With PET-MAD-S 1.6 (machine-learned potential), we obtain for NaYF4 (sodium yttrium fluoride) [#166] (+1% axial strain in the [0001] direction) a cell volume per atom of 13.9 Å3/atom.